DFT results

Formula  Space group  System  Theory  Remark  Result
clean tungsten (110) surface  -  reaction HfCl4 → HfCl3* + Cl* at a full inhibitor layer of CF3COOH (bound by CF3COOH → C2OF3* + O* + ½ H2; 3.4 per nm²), 1.48 nm² cell  r²SCAN+rVV10  not checked against measurements  reaction energy (from the separated reactants to the adsorbed products) -1.86 eV
o-HfO2  Pca21, #29  Ir dopant on a Hf site  DD-RSH-CAM  -  distance from the Ir atom to its nearest neighbour, O (charge +3) 1.87 Å; displacement of the Ir atom from the lattice site (charge +3) 0.14 Å; distance from the Ir atom to its nearest neighbour, O (charge +2) 1.82 Å; displacement of the Ir atom from the lattice site (charge +2) 0.33 Å; distance from the Ir atom to its nearest neighbour, O (charge +1) 1.84 Å; displacement of the Ir atom from the lattice site (charge +1) 0.31 Å